Crystal & Symmetry & System & Theory & Remark & Result \\
\hline
gas-phase dissociative ionization e⁻ + OsCp2 → OsCp + Cp⁺ + 2 e⁻ & - & - & PBE0-D3(BJ)//ωB97X-D3(BJ) & not checked against measurements; a structure keeps a stray imaginary mode & thermodynamic threshold (T = 0 K) 14.90 eV \\
cubic cobalt disilicide & Fm$\bar{3}$m & 1/2[110](001) slip, interlayer distance across the slip plane: 1.33 Å & DFT-r2SCAN & not checked against measurements & γ$_{us}$ (normal relaxation only) 3174 mJ/m²; normalized displacement at the GSFE curve maximum, with atoms relaxed only normal to the fault plane 0.5; τ$_{max}$ (relaxed only along the normal) 26.15 GPa \\
the reaction NiCp(NO)* + H* → Ni(NO)* + CpH* on Al/Ni-terminated NiAl(110) & - & - & rev-vdW-DF2 & this method puts whole depositions too far uphill & Δ$_{r}$E for separately adsorbed species 1.42 eV \\
the gas-phase dissociative electron attachment e⁻ + InMeCl2 → InMeCl + Cl⁻ & - & - & B2GP-PLYP-D3(BJ)//ωB97X-D3(BJ) & not checked against measurements & thermodynamic threshold (T = 0 K) 0.37 eV \\
α-quartz silica & - & hafnium-oxygen pair ($\mathrm{Hf_{Si}}$–$\mathrm{O_{i}}$), charge -1, spin 1/2, about C1 symmetry, nucleus: O with 2 Si at 1.59 to 1.61 Å, 2.61 Å from the atom with the most spin & DD-PBE0 on HSE06 geometries & - & ¹⁷O isotropic hyperfine coupling constant -11.3 MHz; A$_{dip}$(¹⁷O) (A∥ = A$_{iso}$ + 2A_dip) -2.57 MHz; e²qQ/h for ¹⁷O -5.82 MHz; spin density integrated over the atom's Voronoi cell 0.013 electrons \\
bare (111) surface of Cu$_{2}$O & - & ordered monolayer of the sulfonic acid C8H18O3S (R-SO3H → RSO3* + H*, R = octyl, H* on a surface anion), packing density 4.84 molecules/nm², 3 per supercell & r2SCAN+rVV10 on rev-vdW-DF2 geometries & not checked against measurements; a non-stoichiometric surface may be more stable; not every molecule is bonded to the surface; protons moved, so the layer isn't quite the equation's product; includes a rearrangement of the surface & reaction energy per molecule relative to the uncoated surface and gas-phase molecules (negative = favorable) -2.32 eV \\
isolated Mo adatom on Cu(111) with 25% Au in the top layer & - & - & transition-state theory on PBEsol with r2SCAN+rVV10's prefactor & not checked against measurements; the added element's arrangement is assumed & jump rate per path along the easiest diffusion direction at 25 °C 9.6e+08 s⁻¹; jump rate per path along the easiest diffusion direction at 100 °C 4.4e+09 s⁻¹; jump rate per path along the easiest diffusion direction at 250 °C 2.4e+10 s⁻¹; jump rate per path along the easiest diffusion direction at 400 °C 6.3e+10 s⁻¹ \\
heavily doped SiGe (F-43m) with 1.56% substitution of Si by P ([P] = 3.7×10²⁰ cm⁻³) & - & ordered-alloy model without spin-orbit coupling, periodic arrangement of neutral dopant atoms, undoped bulk r2SCAN cell dimensions & TASK on r2SCAN geometries & not checked against measurements & energy separation of the L valley from the lowest conduction band minimum in the undoped crystal 0.541 eV; doping-induced shift of the L valley relative to the conduction band edge -0.021 eV \\
4H-silicon carbide & P6$_{3}$mc & cadmium substituting for silicon (CdSi), Si_h site, net magnetic moment 1 μB when the charge is -1 and 0 μB when it is -2 & DFT-r2SCAN & this method missed its lab check & (1-/2-) thermodynamic transition level above the valence band edge 1.15 eV; (1-/2-) thermodynamic transition level below the conduction band edge 1.46 eV \\
a-InGaZnO (In:Ga:Zn = 2:1:2) & - & O atom (bonded to 3 In and 1 Ga; 2.56 Å from the defect) at an O vacancy holding one H (charge +1; as H on metal; the missing O was bonded to 3 In and 1 Ga; nearest metals Ga at 1.9 Å, In at 2.2 Å, In at 2.4 Å, In at 2.5 Å and Ga at 3.4 Å) & HSE06 on r2SCAN geometries & such values missed their lab check; a learned potential made the glass & ¹⁷O quadrupole coupling constant (C_Q) -2.12 MHz \\
POF$_{3}$ on Rh(211) & - & - & RPBE//rev-vdW-DF2 & the same calculation in rev-vdW-DF2 missed its lab check; some starts fell apart, so it may be short-lived & chemisorption or physisorption energy (negative if bound) 0.06 eV; E$_{form}$ using H$_{2}$O, PH$_{3}$, HF and H$_{2}$ gases as references -1.17 eV \\
tetragonal (P42/nmc) HfO$_{2}$ with Ce on 6.25% of the cation sites, the dopants occupying adjacent cation planes in turn, normal to the b axis of the polar phase & - & fully relaxed Hf$_{30}$Ce$_{2}$O$_{64}$ supercell & DFT-PBEsol & not checked against measurements & mean high-frequency relative permittivity 5.36 \\
bare β-Si3N4(0001) & - & etch step *Si + *NH2 + HF(g) → *Si-F + NH3(g) (HF turning NH2 into NH3; once the site has reacted with 2 HF), 1.50 nm² cell & RPBE//r2SCAN+rVV10 & not checked against measurements; the surface is metastable, as it has a lower form & E$_{ads}$ = E(surface + reactant) − E(surface) − E(reactant) -0.32 eV \\
gas-phase dissociation WMe5⁺ → WMe4 + CH3⁺ & - & - & ωB97M-V//ωB97X-D3(BJ) & not checked against measurements & 0 K dissociation energy 4.84 eV \\
SF → S + F (gas phase) & - & - & r2SCAN-D4//ωB97X-D3(BJ) & not checked against measurements & bond dissociation energy (BDE) at 0 K 3.72 eV \\
the gas-phase dissociation Si(CH2SiMe3)Cl3⁻ → Si(CH2SiMe3)Cl2⁻ + Cl & - & - & ωB97M-V//ωB97X-D3(BJ) & not checked against measurements & 0 K dissociation energy 2.82 eV \\
reaction H$_{3}$PO$_{4}$ + Si(OH)$_{3}$(N(SiH$_{3}$)$_{2}$) → Si(OH)$_{3}$(OP(O)(OH)$_{2}$) + SiH$_{3}$(NHSiH$_{3}$) in aqueous solution & - & non-ionized species at 1 mol·L⁻¹ in pure water, solvent not modeled explicitly & LC-ωPBE-D3(BJ)/SMD//B3LYP-D4 & checked against only a few measurements & free-energy change ΔG from reactants to products at 25 °C -28.7 kJ/mol \\
gaseous CH2FO & - & name: fluoromethoxy radical & ωB97M-V without VV10//ωB97X-D3(BJ) & - & total dipole moment 2.16 D \\
hexagonal tantalum nitride & P$\bar{6}$m2 & freestanding 0.73 nm thick membrane with (11$\bar{2}$0) surface orientation, made, 5 monolayers & DFT-r2SCAN & magnetic here, unlike the bulk, perhaps spuriously; functionals differ widely on its moments & g(E$_{F}$), electronic density of states per atom at the Fermi level 0.322 states/(eV atom) \\
amorphous indium-zinc oxide (1:3 In:Zn) & - & O atom (bonded to 1 In and 3 Zn at 1.97 to 2.16 Å), defect-free, melt-quenched sample 1 & HSE06 on r2SCAN geometries & such values missed their lab check; a learned potential made the glass & ¹⁷O quadrupole coupling constant (C_Q) 1.47 MHz \\
bare Si(100) in the p(2×2) buckled-dimer reconstruction & - & surface Si atom (bonded to 4 Si, and to Zr of the adsorbate; 1.5 Å below the adsorbate-free surface's top heavy atom) beside reacted ZrCl4 (split into Cl2Zr (on Si) and 2 × Cl (on Si)), adsorbed at a surface density of 0.85 × 10¹⁴ per cm² & HSE06 ΔSCF on r2SCAN+rVV10 geometries & its lab check passed, but had no case like this; other products may be lower & Si 2p3/2 core-level binding energy (CLBE, from the surface's pre-adsorption vacuum level, aligned to one measured peak) 104.32 eV; Si 2p3/2 core-level shift with respect to the substrate line 0.03 eV \\
H–Ar pair (neutral atoms, isolated) & - & state: lowest found, energy reference: free atoms & scalar-relativistic CCSD(T) & not checked against measurements & pair potential V(r) at r = 1.2 Å 3.767 eV; pair potential V(r) at r = 1.3 Å 2.861 eV; pair potential V(r) at r = 1.4 Å 2.181 eV; pair potential V(r) at r = 1.5 Å 1.664 eV; pair potential V(r) at r = 1.6 Å 1.266 eV; pair potential V(r) at r = 1.8 Å 0.726 eV \\
cubic diamond (carbon) & - & titanium interstitial defect ($\mathrm{Ti_{i}}$) & DFT-r2SCAN & - & r$_{min}$(Ti–C), charge state q = +2 1.73 Å; r$_{min}$(Ti–C), charge state q = +1 1.78 Å; r$_{min}$(Ti–C), charge state q = 0 1.80 Å; r$_{min}$(Ti–C), charge state q = -1 1.81 Å; r$_{min}$(Ti–C), charge state q = -2 1.80 Å \\
the aqueous cleavage of the Ge-H bond of GeH(GeH3)2-H (a cluster model of germanium) by HF2⁻ & - & 6 further explicit waters, etchant at 1 mol/L, direct path with no adduct & ωB97M-V/C-PCM//B3LYP-D4 & this method missed its lab check; ωB97M-V's barriers for Ge and SiGe are far above those from measured etch rates & activation free energy at 25 °C (largest rise from the reactants or any earlier minimum) 143.6 kJ/mol; base-10 logarithm of the per-bond Eyring rate in s⁻¹ at 25 °C and an etchant concentration of 1 mol L⁻¹ -12.4 \\
amorphous indium-gallium oxide (2:1 In:Ga) & - & Ga atom (with a share of the trapped electrons; neighbours O at 1.84, 1.91 and 1.95 Å; nearest metal In at 2.92 Å; 2.02 Å from the defect) at an O vacancy (charge 0; the missing O was bonded to 1 In and 2 Ga; nearest metals Ga at 2.0 Å, In at 2.1 Å, Ga at 2.3 Å, In at 2.4 Å and In at 3.2 Å) & HSE06 ΔSCF on r2SCAN geometries & not checked against measurements; a learned potential made the glass & Ga 2p core-level shift (CLS) from the mean Ga binding energy in the pristine film -0.29 eV \\
low-density amorphous InGaZnO$_{4}$ (4.75 g/cm³) & - & O atom (bonded to 2 In and 2 Ga; 3.17 Å from the defect) at an O vacancy holding one H (charge +1; as H on metal; the missing O was bonded to 1 In, 1 Ga and 1 Zn; nearest metals Zn at 1.8 Å, Ga at 2.2 Å, In at 2.2 Å, Ga at 3.2 Å and Zn at 3.7 Å) & HSE06 on r2SCAN geometries & such values missed their lab check; a learned potential made the glass & ¹⁷O quadrupole coupling constant (C_Q) 3.78 MHz \\
amorphous In-Ga-Zn oxide (In:Ga:Zn = 3:1:2) & - & O atom (bonded to 1 In, 1 Ga and 1 Zn; 2.64 Å from the defect) at interstitial H (charge -1; as H on metal; nearest metals In at 1.7 Å, Ga at 1.9 Å, Zn at 2.9 Å, Ga at 3.0 Å and Ga at 3.2 Å) & DFT-r2SCAN & such values missed their lab check; a learned potential made the glass; usually not the lowest form at this charge; the sign means little, as η is near 1 & ¹⁷O quadrupole coupling constant (C_Q) 3.21 MHz; η (EFG) 0.97 \\
Pbcn-phase HfO$_{2}$:Ta (Ta on 12.5% of cation sites) with compensating cation vacancies on 3.12% of cation sites & - & 0 GPa, Hf$_{27}$Ta$_{4}$O$_{64}$ quasirandom supercell, single configuration & r2SCAN+rVV10 & not checked against measurements & smallest of the three pseudocubic lattice parameters 4.871 Å; b$_{pc}$ (a$_{pc}$ ≤ b$_{pc}$ ≤ c$_{pc}$) 5.195 Å; pseudocubic long-axis length 5.717 Å \\
elementary step TiI$_{2}$* → TiI* + I* over the silicon-terminated (021) facet of C49-phase TiSi$_{2}$ (axis convention a < c < b) & - & - & RPBE//rev-vdW-DF2 & this method puts whole depositions too far uphill & Δ$_{r}$E for separately adsorbed species -0.21 eV \\
gas-phase dissociation RuCpH(CO)⁺ → RuH(CO)⁺ + Cp & - & - & ωB97M-V//ωB97X-D3(BJ) & not checked against measurements & 0 K dissociation energy 4.39 eV \\
wet-etch step in which HF in water breaks the Si-Sn bond of the SiGeSn cluster model SiH$_{2}$(OH)-SnH$_{3}$ & - & 3 additional explicit H₂O, etchant at 1 mol L⁻¹, associative reaction path & r2SCAN-D4/SMD//B3LYP-D4 & this method missed its lab check; in ωB97M-V/SMD it lies below a neighboring minimum, so is no barrier from that side & Gibbs activation energy ΔG‡ of TS1 measured from the separate reactants (2 H transfers with formation of the Si-F bond, 25 °C) 45.6 kJ/mol; free energy of the second transition state (2 hydrogen transfers) with respect to the isolated reactants at 25 °C 42.9 kJ/mol \\
orthorhombic iridium monosilicide & Pnma & silicon atoms randomly occupying iridium lattice sites, Ir-site fraction 12%, overall site fraction 6.0/100, no phonons, direction-averaged & r2SCAN + Kubo-Greenwood on PBEsol geometries & not checked against measurements; part may come from the host's own distortion; a cell changed shape, which a film might not allow & ρ$_{res}$ 265 micro-ohm cm; ratio of residual resistivity ρ$_{0}$ to defect content 44 μΩ cm per % of sites \\